First-principles data

- K6Na6BiP3 (space group Cm): PET-MAD-S 1.6 (machine-learned potential) volume per atom 31 Å³ per atom
- triclinic InS3SbSe (space group P1): DFT (r2SCAN) electron band mass 0.39 m₀